First-principles data

With LAK ΔSCF on r2SCAN geometries, we obtain for an In atom (with a share of the trapped electrons; neighbours O at 2.07, 2.15, 2.26, 2.33 and 2.37 Å; nearest metal In at 2.89 Å; 4.11 Å from the defect) at interstitial H (charge -1; as a hydroxyl; nearest metals In at 2.5 Å, In at 2.5 Å, In at 2.6 Å, In at 2.9 Å and In at 2.9 Å) in non-crystalline In-Zn oxide of metal composition In:Zn = 5:1 (remark: not checked against measurements; a learned potential made the glass; the structure isn't a minimum in HSE06; it may ionize in a larger cell; metals trap two of the electrons, and in HSE06 such forms are almost never as stable as charge +1; includes a lasting rearrangement of the glass; without the cell's charged background, about 0.2 eV higher per unit of positive charge) an In 3d XPS binding energy shift vs. the mean over In atoms in the defect-free film of -0.52 eV.